Relaxed structures from a DFT study of interstitial Ag in GaAs (F-43m)

They can include metastable forms and reference structures, such as a clean host or a free molecule. Learned potentials proposed many of the starting structures, and made any amorphous part.

A periodic cell (AgAs128Ga128, charge +1), relaxed in r2SCAN:
257
Lattice="-11.3357 11.3357 11.3357 11.3357 -11.3357 11.3357 11.3357 11.3357 -11.3357" pbc="T T T"
Ga 11.339 8.508 -8.502
Ga 8.506 11.338 -8.501
As 7.089 7.092 -7.084
As 12.754 7.091 -7.086
As 9.923 9.923 -7.085
As 7.091 12.755 -7.086
Ga 5.673 5.676 -5.669
Ga 11.343 5.681 -5.661
Ga 8.508 8.507 -5.668
Ga 5.678 11.337 -5.673
Ga 8.502 14.166 -5.661
Ga 5.663 16.999 -5.658
As 4.257 7.09 -4.252
As 15.579 7.086 -4.261
As 7.092 9.923 -4.252
As 4.266 12.761 -4.261
As 7.085 4.267 -4.238
As 12.755 4.257 -4.248
As 9.923 7.093 -4.247
Ga 2.865 11.326 -2.86
Ga 5.673 2.837 -2.829
Ga 11.343 2.844 -2.825
Ga 17.009 2.835 -2.831
Ga 2.847 5.664 -2.841
Ga 8.509 5.679 -2.826
Ga 14.169 5.674 -2.831
Ga 5.68 8.503 -2.838
Ga 11.339 8.509 -2.832
Ga 8.506 11.338 -2.832
Ga 5.675 14.173 -2.831
Ga 2.836 17.012 -2.831
As 1.482 12.818 -1.476
As 1.418 1.419 -1.413
As 7.089 1.421 -1.413
As 12.754 1.419 -1.414
As 18.424 1.419 -1.416
As 15.579 4.244 -1.419
As 4.257 4.254 -1.415
As 9.923 4.258 -1.413
As 1.428 7.082 -1.423
As 7.091 7.092 -1.413
As 12.753 7.089 -1.416
As 4.265 9.923 -1.421
As 9.923 9.923 -1.415
As 7.092 12.757 -1.416
As 4.266 15.603 -1.419
As 1.421 18.428 -1.416
Ga 0.095 11.431 -0.093
Ga 0.003 0.003 0.002
Ga 5.672 0.002 0.002
Ga 11.339 0.004 0.003
Ga 17.008 0.004 0.004
Ga 2.843 2.83 -0.002
Ga 8.508 2.838 0.002
Ga 14.167 2.832 0.005
Ga 0.023 5.65 -0.018
Ga 16.98 5.645 0.016
Ga 5.68 5.667 -0.002
Ga 11.339 5.673 0.004
Ga 2.86 8.487 -0.018
Ga 8.508 8.507 0.002
Ga 5.679 11.341 0.001
Ga 2.865 14.201 0.015
Ga 0.004 17.015 0.001
As 1.42 -1.412 1.418
As 7.09 -1.412 1.418
As 12.755 -1.412 1.418
As 18.425 -1.412 1.418
As -1.413 1.419 1.418
As 4.257 1.418 1.418
As 9.923 1.42 1.418
As 15.588 1.418 1.418
As 1.425 4.244 1.417
As 18.419 4.244 1.419
As 7.092 4.253 1.418
As 12.753 4.253 1.418
As -1.413 7.038 1.418
As 4.266 7.085 1.417
As 9.923 7.09 1.418
As 15.579 7.084 1.419
Ag -1.414 9.922 1.418
As 1.471 9.923 1.418
As 7.091 9.923 1.418
As -1.413 12.808 1.418
As 4.266 12.762 1.419
As 1.425 15.602 1.419
As -1.413 18.427 1.418
Ga 5.672 -2.827 2.834
Ga 11.339 -2.829 2.833
Ga 17.008 -2.829 2.833
Ga 2.837 0.004 2.833
Ga 8.506 0.004 2.833
Ga 14.173 0.002 2.834
Ga 0.004 2.831 2.835
Ga 5.678 2.832 2.831
Ga 11.337 2.838 2.834
Ga 17.002 2.83 2.838
Ga 2.865 5.646 2.821
Ga 8.506 5.673 2.833
Ga 14.165 5.667 2.838
Ga 5.679 8.506 2.835
Ga 11.337 8.507 2.834
Ga 8.508 11.34 2.834
Ga 5.68 14.18 2.838
Ga -2.83 17.015 2.835
Ga 2.843 17.016 2.838
Ga -2.849 5.649 2.854
Ga 0.096 8.414 2.927
Ga -2.923 11.433 2.927
Ga 2.86 11.359 2.854
Ga 0.023 14.197 2.854
As 7.089 -4.246 4.249
As 12.754 -4.244 4.25
As 4.253 -1.412 4.249
As 9.922 -1.413 4.25
As 15.593 -1.412 4.249
As 7.091 1.419 4.25
As 12.756 1.421 4.249
As 9.922 4.258 4.249
As 12.754 7.092 4.25
As 7.091 12.755 4.249
As 1.421 1.419 4.252
As -1.414 4.245 4.257
As 4.266 4.244 4.255
As 15.588 4.253 4.251
As 1.482 7.028 4.313
As -4.255 7.082 4.259
As 7.091 7.09 4.252
As -1.413 9.923 4.303
As 4.266 9.924 4.257
As 9.922 9.923 4.251
As -4.308 12.818 4.313
As 1.428 12.764 4.259
As -1.412 15.602 4.257
As 4.257 15.593 4.251
Ga 5.673 -5.662 5.665
Ga 2.831 -2.826 5.662
Ga 8.505 -2.83 5.661
Ga 14.179 -2.832 5.661
Ga 0.001 0.004 5.668
Ga 5.666 0.008 5.661
Ga 11.34 0.005 5.661
Ga 2.836 2.835 5.667
Ga 8.503 2.844 5.661
Ga 14.172 2.837 5.665
Ga -0.01 5.646 5.696
Ga 5.675 5.674 5.667
Ga 11.336 5.679 5.663
Ga -2.849 8.487 5.691
Ga 2.865 8.521 5.696
Ga 8.506 8.509 5.668
Ga 14.165 8.503 5.675
Ga -5.691 11.326 5.696
Ga 5.68 11.343 5.675
Ga 0.023 11.359 5.691
Ga -2.816 14.201 5.696
Ga 2.846 14.183 5.677
As 12.756 -7.082 7.084
As 9.923 -4.251 7.075
As 1.418 -1.412 7.083
As 7.084 -1.412 7.075
As 12.761 -1.413 7.075
As -1.413 1.418 7.088
As 4.253 1.421 7.084
As 9.922 1.426 7.075
As 1.424 4.244 7.097
As -4.246 4.254 7.088
As 7.09 4.257 7.084
As 12.76 4.267 7.075
As -7.083 7.09 7.088
As -1.414 7.085 7.097
As 4.266 7.086 7.097
As 9.922 7.093 7.084
As -4.252 9.923 7.097
As 1.425 9.924 7.097
As 7.092 9.923 7.088
As -7.092 12.761 7.097
As -1.413 12.762 7.097
As 4.257 12.756 7.088
As 7.085 15.579 7.074
Ga 8.52 -5.69 8.476
Ga 5.644 -2.815 8.476
Ga 11.358 -2.849 8.48
Ga 2.83 0.008 8.497
Ga 8.486 0.023 8.48
Ga 0 2.832 8.509
Ga 5.663 2.847 8.494
Ga 11.325 2.865 8.476
Ga -2.833 5.667 8.511
Ga 2.836 5.674 8.507
Ga 8.502 5.681 8.497
Ga -5.67 8.503 8.511
Ga 0.004 8.506 8.51
Ga 5.678 8.51 8.509
Ga 11.337 8.507 8.504
Ga -8.504 11.337 8.509
Ga -2.83 11.341 8.51
Ga 2.843 11.343 8.511
Ga 8.508 11.339 8.504
As 9.923 -7.091 9.915
As 7.027 -4.308 9.858
As 4.243 -1.412 9.915
As 9.921 -1.413 9.869
As 1.419 1.419 9.922
As 7.081 1.428 9.912
As -1.413 4.253 9.923
As 4.253 4.258 9.921
As 9.922 4.266 9.915
As -4.244 7.092 9.922
As 1.421 7.09 9.923
As 7.091 7.092 9.922
As -7.083 9.923 9.923
As -1.413 9.924 9.922
As 4.257 9.923 9.923
As 9.923 9.923 9.921
Ga 8.412 -2.923 11.244
Ga 8.505 -8.505 11.337
Ga 2.83 -2.83 11.337
Ga 0.002 0.004 11.338
Ga 5.649 0.023 11.317
Ga -2.829 2.838 11.339
Ga 2.83 2.844 11.334
Ga 8.486 2.861 11.317
Ga -5.657 5.679 11.34
Ga 0.001 5.673 11.338
Ga 5.666 5.681 11.334
Ga -8.499 8.507 11.339
Ga -2.829 8.507 11.339
Ga 2.837 8.509 11.338
Ga 8.506 8.508 11.338
As 1.418 -1.412 12.754
As 7.037 -1.413 12.754
As -1.413 1.421 12.754
As 4.244 1.426 12.753
As -4.244 4.258 12.754
As 1.418 4.258 12.754
As 7.084 4.266 12.753
As -7.079 7.093 12.754
As -1.413 7.091 12.754
As 4.253 7.093 12.754
Ga 5.649 -2.849 14.19
Ga 2.83 0.005 14.171
Ga 0.003 2.838 14.168
Ga 5.645 2.865 14.156
Ga -2.828 5.673 14.17
Ga 2.831 5.679 14.167
As 4.244 -1.413 15.592
As 1.418 1.421 15.587
As -1.413 4.253 15.585
As 4.243 4.267 15.591
Ga 0.003 0.002 17.004
Ga -2.826 2.832 16.998
Ga 2.834 2.837 17.003
Ga 0.007 5.667 16.997
As 1.418 -1.412 18.424
As -1.413 1.418 18.419
Ga 0.007 2.83 19.833

A periodic cell (AgAs128Ga128, charge +1), relaxed in HSE06:
257
Lattice="-11.3671 11.3671 11.3671 11.3671 -11.3671 11.3671 11.3671 11.3671 -11.3671" pbc="T T T"
Ga 11.365 11.365 -11.366
As 9.945 12.786 -9.946
Ga 11.365 8.527 -8.526
Ga 8.525 11.365 -8.526
As 7.104 7.107 -7.104
As 12.785 7.106 -7.107
As 9.945 9.946 -7.105
As 7.106 12.786 -7.107
Ga 5.685 5.688 -5.685
Ga 11.369 5.691 -5.678
Ga 8.527 8.526 -5.684
Ga 14.201 8.529 -5.69
Ga 5.689 11.364 -5.69
Ga 11.364 11.366 -5.684
Ga 8.522 14.201 -5.678
Ga 5.674 17.042 -5.674
As 7.1 4.274 -4.251
As 12.786 4.264 -4.26
As 4.264 7.106 -4.264
As 9.946 7.107 -4.26
As 15.617 7.101 -4.274
As 7.107 9.946 -4.264
As 12.784 9.946 -4.264
As 4.274 12.792 -4.274
As 9.945 12.785 -4.26
Ga 2.85 5.675 -2.85
Ga 2.869 11.352 -2.869
Ga 5.685 2.84 -2.837
Ga 11.369 2.847 -2.834
Ga 17.052 2.838 -2.84
Ga 8.528 5.69 -2.835
Ga 14.204 5.685 -2.84
Ga 5.691 8.522 -2.847
Ga 11.366 8.528 -2.841
Ga 8.525 11.365 -2.841
Ga 5.687 14.207 -2.84
Ga 2.839 17.055 -2.84
As 1.483 12.851 -1.484
As 1.417 1.419 -1.418
As 7.104 1.421 -1.418
As 12.785 1.418 -1.419
As 4.264 4.261 -1.419
As 9.946 4.265 -1.418
As 15.617 4.251 -1.424
As 1.428 7.097 -1.428
As 7.106 7.107 -1.418
As 12.784 7.105 -1.42
As 4.272 9.946 -1.424
As 9.945 9.946 -1.42
As 7.107 12.788 -1.42
As 4.274 15.641 -1.424
As 1.42 18.474 -1.42
Ga 0.095 11.463 -0.095
Ga 5.683 -0.002 0.001
Ga 11.365 -0.001 0.003
Ga 17.051 -0.001 0.003
Ga 2.846 2.834 -0.003
Ga 8.527 2.841 0.001
Ga 14.201 2.835 0.004
Ga 19.891 2.834 0
Ga 0.018 5.663 -0.018
Ga 5.691 5.678 -0.003
Ga 11.366 5.684 0.003
Ga 17.022 5.656 0.015
Ga 2.862 8.507 -0.018
Ga 8.527 8.526 0.001
Ga 14.201 8.525 0
Ga 5.69 11.367 0
Ga 11.364 11.366 0.001
Ga 2.869 14.237 0.015
Ga -0.001 17.058 0
As 1.419 -1.421 1.421
As 7.105 -1.421 1.421
As 12.786 -1.421 1.421
As 18.472 -1.421 1.421
As 4.264 1.418 1.421
As 9.945 1.42 1.421
As 15.627 1.418 1.421
As 1.424 4.252 1.421
As 7.107 4.261 1.421
As 12.784 4.261 1.421
As 18.467 4.252 1.422
As -1.422 7.059 1.421
As 4.272 7.101 1.421
As 9.945 7.105 1.421
As 15.619 7.101 1.422
Ag -1.422 9.946 1.421
As 1.466 9.946 1.421
As 7.106 9.946 1.421
As 12.785 9.946 1.421
As -1.422 12.833 1.421
As 4.272 12.792 1.422
As 1.424 15.64 1.422
As -1.422 18.474 1.421
Ga 5.684 -2.839 2.841
Ga 11.365 -2.841 2.84
Ga 17.051 -2.841 2.84
Ga 2.84 -0.001 2.84
Ga 8.525 -0.001 2.84
Ga 14.207 -0.002 2.841
Ga 0 2.834 2.842
Ga 5.689 2.835 2.839
Ga 11.364 2.841 2.841
Ga 17.045 2.834 2.845
Ga 2.869 5.656 2.827
Ga 8.525 5.684 2.84
Ga 14.2 5.678 2.845
Ga 5.69 8.525 2.842
Ga 11.364 8.526 2.841
Ga 8.527 11.366 2.841
Ga 5.691 14.214 2.845
Ga -2.843 17.058 2.842
Ga 2.846 17.058 2.845
Ga -2.861 5.663 2.86
Ga 0.095 8.43 2.938
Ga 2.861 11.385 2.86
Ga -2.938 11.463 2.938
Ga 0.018 14.229 2.861
As 12.785 -4.26 4.261
As 4.26 -1.421 4.26
As 9.945 -1.421 4.261
As 15.631 -1.421 4.26
As 1.42 1.418 4.263
As 7.106 1.418 4.261
As 12.787 1.421 4.26
As -1.422 4.252 4.267
As 4.274 4.251 4.267
As 9.945 4.265 4.26
As 15.627 4.261 4.262
As 1.483 7.041 4.326
As -4.271 7.097 4.27
As 7.107 7.105 4.263
As 12.785 7.107 4.26
As -1.422 9.946 4.309
As 4.272 9.947 4.267
As 9.945 9.946 4.262
As 1.428 12.795 4.27
As 7.106 12.785 4.26
As -4.327 12.851 4.326
As -1.421 15.64 4.267
As 4.264 15.632 4.262
Ga 5.684 -5.682 5.68
Ga 8.524 -2.842 5.677
Ga 14.213 -2.845 5.676
Ga 5.678 0.003 5.676
Ga 11.367 0 5.677
Ga 2.839 2.838 5.682
Ga 8.522 2.847 5.676
Ga 14.206 2.84 5.68
Ga -0.016 5.656 5.712
Ga 5.687 5.685 5.682
Ga 11.363 5.69 5.677
Ga -2.861 8.507 5.704
Ga 2.869 8.54 5.712
Ga 8.525 8.528 5.683
Ga 14.2 8.522 5.689
Ga -5.712 11.352 5.712
Ga 0.018 11.385 5.704
Ga 5.691 11.37 5.689
Ga 11.366 11.365 5.683
Ga -2.828 14.237 5.712
Ga 2.85 14.218 5.693
Ga 8.528 14.202 5.677
As 9.946 -4.266 7.095
As 7.1 -1.42 7.095
As 12.791 -1.422 7.095
As 4.26 1.42 7.103
As 9.945 1.425 7.095
As -4.262 4.261 7.107
As 1.424 4.251 7.116
As 7.105 4.264 7.103
As 12.791 4.274 7.093
As -7.107 7.106 7.107
As -1.422 7.101 7.115
As 4.274 7.101 7.116
As 9.945 7.107 7.103
As -4.267 9.946 7.115
As 1.424 9.947 7.115
As 7.107 9.946 7.107
As 12.784 9.946 7.107
As -7.117 12.792 7.117
As -1.421 12.792 7.115
As 4.264 12.787 7.107
As 9.945 12.785 7.103
As 7.1 15.618 7.093
Ga 8.539 -5.711 8.498
Ga 11.385 -2.86 8.505
Ga 5.655 -2.827 8.498
Ga 2.833 0.003 8.52
Ga 8.506 0.018 8.505
Ga -0.004 2.835 8.532
Ga 5.674 2.851 8.517
Ga 11.352 2.87 8.498
Ga -2.846 5.678 8.533
Ga 2.839 5.685 8.53
Ga 8.521 5.691 8.52
Ga -5.69 8.522 8.533
Ga 0 8.525 8.533
Ga 5.689 8.529 8.532
Ga 11.364 8.526 8.526
Ga -8.533 11.364 8.532
Ga -2.843 11.367 8.533
Ga 2.846 11.37 8.533
Ga 8.527 11.366 8.526
As 9.946 -7.115 9.943
As 7.04 -4.326 9.883
As 4.252 -1.42 9.943
As 9.946 -1.421 9.901
As 1.418 1.418 9.949
As 7.096 1.428 9.939
As -1.422 4.261 9.95
As 4.26 4.265 9.948
As 9.945 4.273 9.943
As -4.261 7.107 9.949
As 1.42 7.105 9.949
As 7.106 7.106 9.949
As -7.107 9.946 9.95
As -1.422 9.946 9.949
As 4.264 9.946 9.95
As 9.945 9.946 9.948
As 7.104 12.785 9.947
Ga 8.429 -2.937 11.272
Ga 5.662 0.018 11.349
Ga 8.506 2.862 11.349
Ga -2.842 2.841 11.37
Ga 2.833 2.847 11.364
Ga -5.678 5.69 11.371
Ga -0.003 5.684 11.368
Ga 5.678 5.691 11.364
Ga -8.527 8.526 11.37
Ga -2.842 8.526 11.37
Ga 2.84 8.528 11.368
Ga 8.525 8.527 11.368
As 7.058 -1.421 12.788
As -1.422 1.42 12.788
As 4.252 1.425 12.788
As -4.26 4.265 12.788
As 1.417 4.265 12.788
As 7.1 4.273 12.788
As -7.103 7.107 12.788
As -1.422 7.105 12.788
As 4.26 7.107 12.788
Ga 5.662 -2.86 14.228
Ga 2.834 0 14.209
Ga -0.002 2.841 14.207
Ga 5.655 2.87 14.194
Ga -2.84 5.684 14.208
Ga 2.834 5.69 14.206
As 4.252 -1.422 15.634
As 1.417 1.421 15.63
As -1.422 4.261 15.627
As 4.25 4.274 15.634
As -4.263 7.105 15.627
Ga 2.837 2.84 17.049
Ga 0.002 5.678 17.043
As 1.419 4.261 18.47
Ga 0.002 2.834 19.887

A periodic cell (AgAs128Ga128, charge +1), relaxed in DD-r2SCAN (8.6% exact exchange):
257
Lattice="-11.3151 11.3151 11.3151 11.3151 -11.3151 11.3151 11.3151 11.3151 -11.3151" pbc="T T T"
Ga 11.313 11.313 -11.314
As 12.727 9.901 -9.9
As 9.899 12.727 -9.9
Ga 11.313 8.488 -8.487
Ga 8.486 11.313 -8.487
As 7.07 7.075 -7.072
As 12.725 7.074 -7.074
As 9.899 9.901 -7.073
As 7.073 12.728 -7.074
Ga 5.658 5.661 -5.659
Ga 11.317 5.666 -5.652
Ga 8.487 8.487 -5.658
Ga 14.136 8.49 -5.664
Ga 5.663 11.312 -5.664
Ga 11.311 11.314 -5.658
Ga 8.482 14.136 -5.652
Ga 5.647 16.964 -5.648
As 15.545 7.068 -4.254
As 4.253 12.733 -4.254
As 12.727 4.245 -4.241
As 7.067 4.255 -4.231
As 4.243 7.073 -4.245
As 9.899 7.075 -4.24
As 7.073 9.901 -4.245
As 12.725 9.901 -4.245
As 9.899 12.726 -4.24
As 7.071 15.556 -4.241
As 4.24 18.388 -4.241
Ga 2.854 11.301 -2.856
Ga 5.657 2.827 -2.824
Ga 11.316 2.834 -2.82
Ga 16.973 2.825 -2.827
Ga 2.836 5.649 -2.837
Ga 8.488 5.664 -2.822
Ga 14.138 5.659 -2.827
Ga 5.664 8.483 -2.834
Ga 11.313 8.489 -2.827
Ga 8.486 11.313 -2.827
Ga 5.66 14.142 -2.827
Ga 2.825 16.977 -2.827
As 1.474 12.791 -1.475
As 1.41 1.412 -1.411
As 7.07 1.414 -1.411
As 12.725 1.412 -1.412
As 18.386 1.412 -1.414
As 4.243 4.241 -1.413
As 9.899 4.245 -1.411
As 15.545 4.232 -1.417
As 1.42 7.065 -1.421
As 7.072 7.074 -1.411
As 12.725 7.072 -1.414
As 4.252 9.9 -1.419
As 9.899 9.901 -1.413
As 7.073 12.729 -1.414
As 4.253 15.57 -1.417
As 1.413 18.39 -1.414
Ga 0.092 11.408 -0.093
Ga 5.657 -0.002 0.001
Ga 11.313 -0.001 0.003
Ga 16.972 -0.001 0.003
Ga 2.833 2.821 -0.003
Ga 8.487 2.828 0.001
Ga 14.136 2.822 0.004
Ga 19.799 2.821 0
Ga 0.017 5.635 -0.019
Ga 16.944 5.63 0.015
Ga 5.664 5.652 -0.003
Ga 11.313 5.658 0.003
Ga 2.849 8.467 -0.019
Ga 8.487 8.487 0.001
Ga 14.135 8.486 0
Ga 5.663 11.315 0
Ga 11.311 11.314 0.001
Ga 2.854 14.171 0.015
Ga -0.001 16.98 0
As 7.071 -1.414 1.415
As 12.727 -1.414 1.415
As 18.387 -1.414 1.415
As 4.244 1.411 1.415
As 9.899 1.413 1.415
As 15.554 1.411 1.415
As 1.417 4.232 1.414
As 7.073 4.241 1.415
As 12.725 4.241 1.415
As 18.381 4.233 1.415
As -1.416 7.022 1.415
As 4.252 7.067 1.414
As 9.899 7.073 1.415
As 15.546 7.067 1.415
Ag -1.416 9.901 1.415
As 1.463 9.901 1.415
As 7.072 9.901 1.415
As 12.726 9.901 1.415
As 4.252 12.734 1.415
As 9.899 12.728 1.415
As -1.416 12.779 1.415
As 1.417 15.569 1.415
As -1.416 18.389 1.415
Ga 5.657 -2.826 2.828
Ga 11.313 -2.828 2.827
Ga 16.972 -2.828 2.827
Ga 2.826 -0.001 2.827
Ga 8.486 -0.001 2.827
Ga 14.141 -0.002 2.828
Ga -0.001 2.821 2.829
Ga 5.663 2.822 2.826
Ga 11.311 2.828 2.828
Ga 16.965 2.821 2.832
Ga -2.849 5.635 2.848
Ga 2.854 5.63 2.815
Ga 8.485 5.658 2.827
Ga 14.134 5.652 2.832
Ga 5.663 8.486 2.83
Ga 11.311 8.487 2.828
Ga 2.849 11.334 2.848
Ga 8.487 11.314 2.828
Ga 5.664 14.149 2.832
Ga 0.017 14.166 2.848
Ga -2.831 16.98 2.829
Ga 2.833 16.981 2.832
Ga 0.091 8.393 2.922
Ga -2.924 11.408 2.922
As 7.07 -4.243 4.241
As 12.725 -4.241 4.242
As 4.239 -1.414 4.24
As 9.899 -1.414 4.241
As 15.559 -1.414 4.24
As 1.413 1.412 4.243
As 7.073 1.412 4.242
As 12.728 1.414 4.241
As -1.417 4.232 4.248
As 4.253 4.232 4.247
As 9.899 4.245 4.24
As 15.555 4.241 4.243
As 7.073 7.072 4.243
As 12.726 7.075 4.241
As 4.252 9.901 4.248
As 9.899 9.901 4.243
As 7.072 12.727 4.241
As -1.416 15.569 4.248
As 4.243 15.56 4.243
As 1.474 7.01 4.305
As -4.252 7.065 4.251
As -1.416 9.901 4.293
As 1.42 12.737 4.251
As -4.306 12.791 4.305
Ga 14.148 -2.832 5.65
Ga 5.65 0.003 5.65
Ga 8.482 2.834 5.65
Ga 5.658 -5.656 5.654
Ga 8.484 -2.829 5.651
Ga 11.314 0 5.651
Ga 2.825 2.825 5.656
Ga 14.141 2.827 5.654
Ga -0.016 5.63 5.685
Ga 5.66 5.659 5.656
Ga 11.31 5.664 5.651
Ga -2.85 8.467 5.68
Ga 2.854 8.5 5.685
Ga 8.485 8.489 5.657
Ga 14.134 8.483 5.664
Ga -5.686 11.301 5.685
Ga 0.017 11.334 5.68
Ga 5.664 11.318 5.664
Ga 11.313 11.313 5.657
Ga 8.488 14.137 5.652
Ga -2.816 14.171 5.685
Ga 2.836 14.153 5.667
As 9.9 -4.248 7.062
As 7.066 -1.414 7.062
As 12.732 -1.415 7.062
As 4.24 1.413 7.07
As 9.899 1.419 7.062
As 1.416 4.232 7.084
As 7.071 4.245 7.07
As 12.731 4.255 7.061
As -1.417 7.067 7.083
As 4.253 7.068 7.084
As 9.899 7.075 7.07
As -4.249 9.9 7.083
As 1.417 9.901 7.083
As 7.073 9.901 7.075
As 12.725 9.901 7.075
As -7.085 12.733 7.084
As -1.416 12.734 7.083
As 4.243 12.728 7.074
As 9.899 12.726 7.07
As 7.067 15.547 7.061
Ga 8.499 -5.685 8.46
Ga 5.629 -2.815 8.46
Ga 11.332 -2.848 8.464
Ga 2.819 0.003 8.481
Ga 8.466 0.019 8.464
Ga -0.005 2.822 8.493
Ga 5.647 2.837 8.478
Ga 11.299 2.856 8.46
Ga -2.833 5.652 8.495
Ga 2.825 5.659 8.491
Ga 8.482 5.666 8.481
Ga -5.665 8.483 8.495
Ga -0.001 8.486 8.494
Ga 5.662 8.49 8.493
Ga 11.311 8.487 8.488
Ga -8.495 11.311 8.493
Ga -2.831 11.315 8.494
Ga 2.833 11.318 8.495
Ga 8.487 11.314 8.488
As 7.009 -4.305 9.84
As 9.899 -7.083 9.897
As 4.231 -1.414 9.897
As 9.899 -1.414 9.851
As 1.411 1.412 9.904
As 7.063 1.421 9.894
As -1.416 4.241 9.904
As 4.24 4.245 9.902
As 9.899 4.254 9.897
As -4.242 7.075 9.903
As 1.413 7.072 9.904
As 7.073 7.074 9.904
As -7.076 9.901 9.904
As -1.416 9.901 9.903
As 4.244 9.901 9.904
As 9.899 9.901 9.902
Ga 8.391 -2.922 11.222
Ga 5.633 0.019 11.297
Ga -2.83 2.828 11.318
Ga 2.819 2.834 11.312
Ga 8.466 2.851 11.297
Ga -5.652 5.664 11.319
Ga -0.004 5.658 11.316
Ga 5.65 5.666 11.312
Ga -8.489 8.487 11.318
Ga -2.829 8.487 11.318
Ga 2.826 8.489 11.316
Ga 8.486 8.488 11.316
As 7.02 -1.414 12.73
As 4.231 1.419 12.729
As -4.242 4.245 12.73
As 1.41 4.245 12.73
As 7.066 4.254 12.729
As -7.071 7.075 12.73
As -1.416 7.073 12.73
As 4.239 7.075 12.73
Ga 2.82 0 14.145
Ga -0.002 2.828 14.142
Ga 5.629 2.856 14.13
Ga -2.828 5.658 14.144
Ga 2.821 5.664 14.141
Ga 5.633 -2.848 14.163
As 4.231 -1.415 15.563
As 1.41 1.414 15.559
As -1.416 4.241 15.556
As 4.23 4.255 15.562
Ga 2.823 2.827 16.971
Ga 0.002 5.652 16.965
As 1.412 4.241 18.386
Ga 0.001 2.821 19.796
